First-principles data

| crystal | space group | theory | energy of formation [eV/atom] |
|---|---|---|---|
| Hf4Nb4NiPd3 | I4mm | GGA-PBEsol | -0.4 |
| ordered PbS0.2Se0.4Te0.4 | I4mm | MACE-MPA-0 (machine-learned potential) | -0.5 |
| AlGaScN3 | P63mc | PET-MAD-S 1.6 (machine-learned potential) | -1.3 |
| Pt2PdSrO6 | Cmmm | HSE | -1.1 |